formula  space group  system  functional  remark  initial-state As 3d core-level shift (CLS) in binding energy vs. pristine bulk, mean over 4 atoms 3.4 Å from the defect centre [eV]  As 3d binding energy shift relative to defect-free bulk in the initial-state approximation (single atom 4.3 Å from the defect centre) [eV]  initial-state As 3d core-level shift (CLS) in binding energy vs. pristine bulk, mean over 2 atoms 4.5 Å from the defect centre [eV]  initial-state As 3d core-level shift (CLS) in binding energy vs. pristine bulk, mean over 3 atoms 5.1 Å from the defect centre [eV]  As 3d binding energy shift relative to defect-free bulk in the initial-state approximation (single atom 5.8 Å from the defect centre) [eV]
zinc-blende gallium(III) arsenide  F-43m, no. 216  N at the As position next to Si at the As position, q = -1  DFT-r2SCAN  such values missed their lab check; one k-point can split like atoms by about 0.3 eV  -0.28  -0.18  -0.30  -0.15  -0.15